Calculated properties

RPBE gives a monoclinic Fe2Pt3Ni(001) slab (No. 10) (6.6 Å film) a density of states within about 0.2 eV of the Fermi level of 1.093 states/eV per atom, a spin polarisation near the Fermi level of -58.05 % and a largest spin moment on one atom of 3.107 μB. r²SCAN gives a (11-20) slab of BeZrB (about 8 Å thick (on the ordered crystal's own axes)) a density of states within about 0.2 eV of the Fermi level of 0.445 states/eV per atom. PBE+D3(BJ) predicts that a 2D sheet of trigonal TiSeTe (No. 156) (2 layers) has a density of states within about 0.2 eV of the Fermi level of 0.426 states/eV per atom. GGA-PBEsol gives a L10 FePt(110) slab (11.4 Å film) (remark: doubtful: the k-mesh, or the interpolation on it, may be too coarse) a density of states within about 0.2 eV of the Fermi level of 0.889 states/eV per atom and a spin polarisation near the Fermi level of -41.07 %. GGA-PBEsol gives a (001) film of Mo (about 8 Å thick, with Ag for the outermost Mo) a density of states within about 0.2 eV of the Fermi level of 0.955 states/eV per atom. GGA-PBEsol gives a vacancy-ordered double perovskite Rb2WCl6(111) slab (11.4 Å film) a density of states within about 0.2 eV of the Fermi level of 1.224 states/eV per atom. r²SCAN predicts that HfMoN2 (P-6m2) has a density of states within about 0.2 eV of the Fermi level of 0.575 states/eV per atom and a mean Fermi velocity of 2.826 10⁵ m/s. rev-vdW-DF2 predicts that a 2D sheet of monoclinic NbSnSe2Te2 (No. 10) (2 layers) has a density of states within about 0.2 eV of the Fermi level of 0.390 states/eV per atom. LDA predicts that monoclinic CuFeI4 (No. 10) has a density of states within about 0.2 eV of the Fermi level of 1.057 states/eV per atom, a spin polarisation near the Fermi level of -29.53 % and a largest spin moment on one atom of 3.453 μB. GGA-PBE gives orthorhombic MnCoPd2 (No. 47) a density of states within about 0.2 eV of the Fermi level of 0.835 states/eV per atom, a mean Fermi velocity of 3.009 10⁵ m/s, a spin polarisation near the Fermi level of -62.86 %, a largest spin moment on one atom of 3.738 μB, a shear modulus (Hill average) of 66.85 GPa and a Young's modulus (Hill average) of 174.8 GPa. r²SCAN predicts that a monoclinic CoAl(001) slab (No. 12) (3.9 Å film) has a density of states within about 0.2 eV of the Fermi level of 0.755 states/eV per atom, a spin polarisation near the Fermi level of -37.84 % and a largest spin moment on one atom of 1.418 μB. GGA-PBEsol predicts that a monoclinic GeCSi6(010) slab (No. 8) (5.5 Å film) (remark: doubtful: the cells may differ in a second way, such as a distortion that only some of them made, so their differences needn't come from the stated change) has a density of states within about 0.2 eV of the Fermi level of 0.272 states/eV per atom. GGA-PBE predicts that PdPtF6 (R-3) has a density of states within about 0.2 eV of the Fermi level of 1.181 states/eV per atom. r²SCAN gives δ-TiH2 (Fm-3m) a density of states within about 0.2 eV of the Fermi level of 0.553 states/eV per atom and a mean Fermi velocity of 1.975 10⁵ m/s. LDA predicts that cubic ScPdZnAl (No. 216) has a density of states within about 0.2 eV of the Fermi level of 0.433 states/eV per atom and a mean Fermi velocity of 5.420 10⁵ m/s. GGA-PBE predicts that the (100) surface of ZrNiSi2 (Pmn21) (7.7 Å film) has a density of states within about 0.2 eV of the Fermi level of 0.343 states/eV per atom. GGA-PBEsol predicts that a hexagonal MoAl5(10-10) slab (No. 182) (8.5 Å film) has a density of states within about 0.2 eV of the Fermi level of 0.510 states/eV per atom. r2SCAN+D3(BJ) predicts that monoclinic HfTaTe4 (No. 10) (remark: doubtful) has a density of states within about 0.2 eV of the Fermi level of 0.489 states/eV per atom. LDA gives a 2D sheet of monoclinic TiSnS2Se2 (No. 12) (1 layer) a density of states within about 0.2 eV of the Fermi level of 0.220 states/eV per atom. BLYP gives AlB2-type ScB2 a density of states within about 0.2 eV of the Fermi level of 0.301 states/eV per atom and a mean Fermi velocity of 5.839 10⁵ m/s. WC predicts that the (11-20) surface of WRu (R-3m) (8.3 Å film) has a density of states within about 0.2 eV of the Fermi level of 0.941 states/eV per atom. GGA-PBE gives a cubic CuInAl(110) slab (No. 216) (6.5 Å film) (remark: doubtful) a density of states within about 0.2 eV of the Fermi level of 0.434 states/eV per atom. r²SCAN gives the (100) surface of V3B2 (P4/mbm) (11.4 Å film) a density of states within about 0.2 eV of the Fermi level of 0.558 states/eV per atom. r²SCAN predicts that a rhombohedral HfTaC2(11-20) slab (No. 166) (8.0 Å film) has a density of states within about 0.2 eV of the Fermi level of 0.248 states/eV per atom. rev-vdW-DF2 gives a 2D sheet of monoclinic MoReS2Se2 (No. 8) (1 layer) a density of states within about 0.2 eV of the Fermi level of 0.481 states/eV per atom. LDA predicts that an orthorhombic TiGaSb(100) slab (No. 43) (5.3 Å film) has a density of states within about 0.2 eV of the Fermi level of 0.803 states/eV per atom. PW91 predicts that the (111) surface of L12 PdCu3 (Pm-3m) (4.3 Å film) has a density of states within about 0.2 eV of the Fermi level of 0.403 states/eV per atom. GGA-PBEsol predicts that an antifluorite Be2B(111) slab (No. 225) (15.8 Å film) has a density of states within about 0.2 eV of the Fermi level of 0.321 states/eV per atom. r²SCAN predicts that an orthorhombic PdNiGeSi(110) slab (No. 25) (9.3 Å film) has a density of states within about 0.2 eV of the Fermi level of 0.261 states/eV per atom. GGA-PBEsol predicts that Si2CGe (P3m1) has a density of states within about 0.2 eV of the Fermi level of 0.234 states/eV per atom. LDA predicts that HfWO4 (Cmmm) has a density of states within about 0.2 eV of the Fermi level of 0.769 states/eV per atom. GGA-PBEsol predicts that a face-centered cubic Pt(110) slab (4.2 Å film) has a density of states within about 0.2 eV of the Fermi level of 2.546 states/eV per atom.